Simulation summary

[PBE] tetragonal YSc2InN4 (No. 119): length of lattice vector a = 4.679 angstrom, c lattice constant = 9.338 angstrom, mass density = 5.681 g/cm^3, average nearest-neighbor distance ⟨dNN⟩ = 2.264 angstrom, shortest center-to-vertex distance in the Y coordination polyhedron = 2.342 angstrom, largest Y–ligand distance in the first coordination shell = 2.415 angstrom
[PBE] MgLa2WO6 (R-3): length of lattice vector a = 5.811 angstrom, c lattice constant = 13.05 angstrom, mass density = 7.595 g/cm^3, average nearest-neighbor distance ⟨dNN⟩ = 2.112 angstrom